In_5 on Si(111):CH3, one CH3 per outermost Si atom, no reaction with the surface by DFT-PBEsol (remark: the same calculation in r2SCAN+rVV10 missed its lab check; the flat form isn't level) => energy of the heaped or upright form less the flat-lying form -0.09 eV
a 4-atom Re cluster on α-cristobalite SiO2(101) with 4.9 single silanols per nm², unreacted with the surface by rev-vdW-DF2 (remark: the same calculation in r2SCAN+rVV10 missed its lab check; may include a change of the surface itself; rests on an intact structure that is metastable against reacting with the surface; the flat form isn't level) => energy of the heaped or upright form less the flat-lying form 0.02 eV